Calculated properties

Task: estimate the r2SCAN+rVV10 result for YMgAgAs2 (yttrium magnesium silver arsenide) (P3m1, trigonal).
Answer: net magnetic moment μ 0.0 μB per atom

Task: estimate the r2SCAN result for MgTi3C2N2 (P-3m1, trigonal).
Answer: net magnetic moment μ 0.0 μB per atom

Task: estimate the r2SCAN result for the Pt-Cu-Zn compound PtCu2Zn (P4/mmm, tetragonal).
Answer: net magnetic moment μ 0.0 μB per atom

Q: What does r2SCAN give for Zr6Co5As7 (zirconium cobalt arsenide) (P3m1, trigonal)?
A: The net magnetic moment μ is 0.0 μB per atom.

Q: What does r2SCAN give for Os4ZnAl6Si (osmium zinc aluminum silicide) (P2, monoclinic)?
A: The net magnetic moment μ is 0.0 μB per atom.

Task: estimate the r2SCAN+rVV10 result for GdIn7TeSe19 (P1, triclinic) (remark: the magnetic order is undecided).
Answer: net magnetic moment μ 0.2 μB per atom

Q: What does r2SCAN give for Cd15SnTe16 (cadmium tin telluride) (I-43m, cubic)?
A: The net magnetic moment μ is 0.0 μB per atom.

Q: What does r2SCAN give for Co4Ge (cobalt germanide) (R-3m, rhombohedral)?
A: The net magnetic moment μ is 1.3 μB per atom.

Q: What does r2SCAN+U give for GdFe15InSi15O48 (P1, triclinic) (remark: the magnetic order is undecided)?
A: The net magnetic moment μ is 0.1 μB per atom.

Task: estimate the r2SCAN result for Nb2AlC MAX phase.
Answer: net magnetic moment μ 0.0 μB per atom

Q: What does r2SCAN give for Sr3U2N6 (strontium uranium nitride) (C2/m, monoclinic)?
A: The net magnetic moment μ is 0.0 μB per atom.

Task: estimate the r2SCAN result for Zr2PbC MAX phase.
Answer: net magnetic moment μ 0.0 μB per atom

Q: What does r2SCAN give for CdIr2S4 (cadmium iridium sulfide) (Fd-3m, cubic)?
A: The net magnetic moment μ is 0.0 μB per atom.

Task: estimate the r2SCAN result for WPt3 (P-6m2).
Answer: net magnetic moment μ 0.0 μB per atom

Q: What does r2SCAN give for NiIr2Ge6 (P4/mbm)?
A: The net magnetic moment μ is 0.0 μB per atom.

Q: What does HSE06 give for CdSiSb2 (I-42d)?
A: The net magnetic moment μ is 0.0 μB per atom.

Task: estimate the PBEsol result for YbRh2Ge2 (ytterbium rhodium germanide) (P4/nmm, tetragonal).
Answer: net magnetic moment μ 0.0 μB per atom

Task: estimate the r2SCAN+U result for NaFe(CO3)(SeO3) (R3, rhombohedral).
Answer: net magnetic moment μ 0.0 μB per atom

Task: estimate the r2SCAN result for Ni7Ge3 (nickel germanide) (Cmmm, orthorhombic).
Answer: net magnetic moment μ 0.0 μB per atom

Task: estimate the HSE06 result for CdPtO3 (R-3).
Answer: net magnetic moment μ 0.0 μB per atom

Task: estimate the r2SCAN+U result for KNi2GaO6 (P-31m).
Answer: net magnetic moment μ 0.0 μB per atom

Q: What does r2SCAN+rVV10 give for vacancy-ordered double perovskite Rb2ZrCl6 (Fm-3m)?
A: The net magnetic moment μ is 0.0 μB per atom.

Q: What does HSE06 give for CrTaO4 (I41md) (remark: the magnetic order is undecided)?
A: The net magnetic moment μ is 0.0 μB per atom.

Task: estimate the r2SCAN result for Y2CO (I4_1/amd, tetragonal).
Answer: net magnetic moment μ 0.0 μB per atom